Simulation summary

## lithium mercury bromide (Li₂HgBr₄) in I4̄2m
r2SCAN+D4 results
lowest optical phonon at the zone centre (negative if imaginary): 44.32 cm⁻¹
mean electronic relative permittivity: 3.369
long-wavelength refractive index (mean over directions): 1.835
birefringence (extraordinary less ordinary index): 0.008

## aluminium niobate in I4̄m2, biaxially strained by +1% in the (001) plane
PET-OMat-S (machine-learned potential) results
energy relative to the unstrained cell: 2.301 meV/atom
mean in-plane stress, positive in tension: 3.067 GPa

## intermetallic Zr₆AgIn in Pm3̄
PBEsol results
density of states within about 0.2 eV of the Fermi level: 0.905 states/eV per atom
shear modulus (Hill average): 55.51 GPa
Young's modulus (Hill average): 142.6 GPa
elastic constant C11: 212.7 GPa
elastic constant C12: 58.59 GPa
elastic constant C44: 44.46 GPa

## boron monoselenide in P3̄m1
rVV10 results
volume: 16.8 Å³/atom

## potassium copper iridium hydride (K₂CuIrH₆) in P3̄m1
evGW0@PBEsol results
calculated smallest direct gap: 3.743 eV

## intermetallic LaPdCuZn in R3m, (112̄0) plane strained biaxially by -3.6%, remaining dimensions unchanged
r2SCAN results
mean distance to the nearest neighbour: 2.593 Å
shortest distance from Cu to its first shell of neighbours: 2.472 Å
longest distance from Cu to its first shell of neighbours: 3.078 Å

## Li₂AgAsS₄ in I4̄2m, biaxially strained by +3% in the (100) plane
r2SCAN results
static dielectric constant: 7.8

## yttrium scandium indium nitride (YScInN₃) in Imm2
r2SCAN results
volume: 13.0 Å³/atom

## magnesium chromate(VI) in Cmcm
PBEsol results
bulk modulus: 67 GPa

## iron ruthenium boride (FeRuB₂) in Imm2
MACE-MPA-0 (machine-learned potential) results
volume: 9.6 Å³/atom

## NbMoSe3Te in P3m1, -2% biaxial strain in the (0001) plane
r2SCAN+D3(BJ) results
strain normal to the (0001) plane: 0.918 %

## A15 Nb3Sn in Pm-3n, -1% uniaxial strain along [111]
r2SCAN results
remark: without LO-TO splitting
highest zone-center phonon: 205 cm-1

## Cd₃ZnSeTe₃ in R3m
vdW-DF2 results
formation energy: -0.50 eV/atom

## ordered Rb₁.₅K₀.₅Po in P4̄m2
r2SCAN results
remark: doubtful
hole mass (harmonic mean over directions): 2.402 m_e

## gallium(II) oxide in Imm2, +0.5% [010] uniaxial strain
PBEsol results
lowest optical phonon at the zone centre (negative if imaginary): 134.6 cm⁻¹
mean electronic relative permittivity: 4.576
long-wavelength refractive index (mean over directions): 2.139

## barium chromium nickel arsenide (BaCrNiAs₂) in I4̄m2, biaxially strained by +3.6% in the (100) plane
r2SCAN results
remark: doubtful
lattice constant c: 13.69 Å
density: 5.947 g/cm³
mean distance to the nearest neighbour: 2.640 Å
shortest distance from As to its first shell of neighbours: 2.424 Å
longest distance from As to its first shell of neighbours: 2.481 Å
strain normal to the (100) plane: -1.823 %

## intermetallic Fe₇Co in Im3̄m
WC results
magnetic moment: 2.26 μB/atom

## cesium silver chloride (Cs₅AgCl₄) in I4/mmm, -1.6% [001] uniaxial strain
HSE06 results
calculated band gap: 1.90 eV

## lithium aluminum iridium oxide (Li₂AlIrO₄) in P2/m, biaxially strained by -2% in the (100) plane
vdW-DF-cx results
energy relative to the unstrained cell: 9.035 meV/atom
mean in-plane stress, positive in tension: -8.066 GPa

## BaPdH2 in R-3m
vdW-DF-cx results
remark: without LO-TO splitting
highest zone-center phonon: 1792 cm-1

## ScZrRuCo in P4mm, -1.2% biaxial strain in the (100) plane
optPBE-vdW results
density of states within about 0.2 eV of the Fermi level: 0.438 states/eV per atom
energy relative to the unstrained cell: 5.008 meV/atom
mean in-plane stress, positive in tension: -3.806 GPa

## InAl2PAs2 in I-4m2
PET-MAD-S 1.6 (machine-learned potential) results
remark: without LO-TO splitting
highest zone-center phonon: 403 cm-1

## RbCa₄P₂As in P4/mmm
r2SCAN+SOC results
hole mass (harmonic mean over directions): 0.598 m_e

## intermetallic Sr₈Co₃Ru in Pm3̄m
LDA results
calculated band gap: 0.00 eV